Calculated properties

[a mean-field microkinetic model on rev-vdW-DF2 (worse than guessing on published processes)] thermal ALD of Cu on Cu(111) from Cu(hfac)2, then CH3CH2OH, doses: 10 Pa for 2 s then 100 Pa for 10 s, with 5 s purges, hfac: hexafluoroacetylacetonate (remark: this model missed its lab check; the precursor already loosens a ligand as it lands; the model has no sink for the precursor's carbon, so any that stays limits growth; no growth of Cu, with solid C favoured; that may be false, as this functional puts deposition too far uphill): net Cu growth per cycle (200 °C) = 0.12 atoms/nm², net Cu growth per cycle (300 °C) = 0.00 atoms/nm², net Cu growth per cycle (400 °C) = 0.00 atoms/nm²
[RPBE] TiN (Fm-3m), ordered alloy with chlorine at a site fraction x = 1/8 on the nitrogen sublattice, neutral Ti8N7Cl cell of symmetry Fm-3m: mean lattice constant a (of the host's cell) = 4.388 Å
[r2SCAN on HSE06 geometries] GaN, B_{Ga}-Fe_{Ga}, charge -1, spin 2, about C1 symmetry, nucleus: N with 3 Ga at 1.91 Å and 1 Fe at 2.06 Å, 2.06 Å from the atom with the most spin: quadrupole coupling eQVzz/h of ¹⁴N = -1.29 MHz, net spin on the atom (in its Voronoi cell) = 0.075 electrons
[rev-vdW-DF2] atomic I adsorbed on Ru(0001) precovered with 1.9 chd per nm², 1.59 nm² cell, chd: 1,3-cyclohexadiene: shortest bond from adsorbate I to surface Ru = 2.75 Å
[RPBE] chromium at the coincidence-lattice interface of ruthenium (0001) with the titanium-terminated (111) face of TiN, area per solute 1.01 nm², supercell with 16:13 surface cells, rotation angle 13.9°, in-plane strains in TiN of 0.3% and 0.3% (remark: the same calculation in r2SCAN missed its lab check; an idealized interface, with no sites tried inside the TiN; the conductor would break within itself first): Rice-Wang change in the work of separation per solute atom (negative if embrittling) (solute on the TiN fracture surface) = 0.91 eV
[r2SCAN molecular dynamics] p(2×1)-O/Mo(110) with O at 0.5 ML in 3-fold hollow sites, one impact of a neutral 50 eV Ar atom, impact at θ_i = 75°, aimed 1.74 Å off O lying 1.1 Å above the top and 1.92 Å off O lying 1.1 Å above the top, slab held at 0 K, depths counted downward from the highest host atom, negative above it (remark: one trajectory, not a mean): kinetic energy of the slab (at 0.8 fs) = 0.00 eV, kinetic energy of the slab (at 5 fs) = 0.00 eV, kinetic energy of the slab (at 9.2 fs) = 0.00 eV, kinetic energy of the slab (at 13.4 fs) = 0.01 eV, kinetic energy of the slab (at 17.6 fs) = 0.01 eV, kinetic energy of the slab (at 21.8 fs) = 0.02 eV
[r2SCAN ΔSCF on HSE06 geometries] SiO2 on polar-face GaN, O atom (bonded to 1 H at 0.97 Å, 1 Si at 1.70 Å and 1 Ga at 1.94 Å; bonded to the added H; 1.1 Å into the amorphous SiO2 from the interface at the Ga face (0001) of GaN) at an O vacancy with added H (charge +3; 1.6 Å into the amorphous SiO2 from the interface at the Ga face (0001) of GaN) in a stack (remark: atoms' shifts narrowly missed their lab check; one small model of the interface; atoms move off their sites; the passivant doesn't stay bonded at the defect): core-level O 1s binding-energy shift (relative to the same atom without the defect) = 4.56 eV
[r2SCAN+rVV10//rev-vdW-DF2] reaction of Al(N(CH3)2)2* with ZrF4* to Al(N(CH3)2)2F* + ZrF3* on the Al-terminated (110) face of D023 ZrAl3 (remark: the same calculation in rev-vdW-DF2 missed its lab check): activation barrier from the separately adsorbed reactants = 0.84 eV